Within r²SCAN+rVV10, from the optical spectrum, Sr3YO4 (P2/c) is found to have an intraband plasma frequency of 3.81 eV. Within r²SCAN, from the optical spectrum, Hf3Li2N4 (R-3m) is found to have an intraband plasma frequency of 4.92 eV. InMgPt (F-43m) was studied in r²SCAN, from the optical spectrum, where its intraband plasma frequency equals 7.21 eV. Al4Sc (Cmmm) was studied in r²SCAN, from the optical spectrum, where its intraband plasma frequency equals 4.91 eV. Within r²SCAN, from the optical spectrum, Cu8Mg3Sn (R3m) is found to have an intraband plasma frequency of 5.21 eV. Within r²SCAN, from the optical spectrum, Al3Ca2N21Zr16 (R3m) is found to have an intraband plasma frequency of 5.10 eV. Within r²SCAN+rVV10, from the optical spectrum, AgAu2K2 (Cmce) is found to have an intraband plasma frequency of 4.45 eV. Ca4N9Ta3Ti2 (P-3m1) was studied in r²SCAN, from the optical spectrum, where its intraband plasma frequency equals 4.67 eV. Within r²SCAN, from the optical spectrum, LaNb3O8 (Pmma) (wavelength: 633, thickness: 10) is found to have an intraband plasma frequency of 2.12 eV. BiPb3Te2 (P-3m1) was studied in r²SCAN+rVV10, from the optical spectrum, where its intraband plasma frequency equals 4.07 eV. Within r²SCAN, from the optical spectrum, Ac4CIIrSe (P3m1) (wavelength: 633, thickness: 10) is found to have an intraband plasma frequency of 1.79 eV. NaS3Sc2 (P-3m1) was studied in r²SCAN+rVV10, from the optical spectrum, where its intraband plasma frequency equals 3.16 eV. BiLaLiSn (P4/nmm) was studied in r²SCAN+rVV10, from the optical spectrum, where its intraband plasma frequency equals 3.98 eV. Within PBEsol, from the optical spectrum, Ti2O2N (C2/m) (wavelength: 555, thickness: 200) is found to have an intraband plasma frequency of 3.44 eV. Au5Cs4Cu10 (P4/n) (wavelength: 633, thickness: 10) was studied in r²SCAN, from the optical spectrum, where its intraband plasma frequency equals 2.62 eV. Cs7B12H12 (R-3m) (wavelength: 555, thickness: 200) was studied in r²SCAN, from the optical spectrum, where its intraband plasma frequency equals 1.34 eV.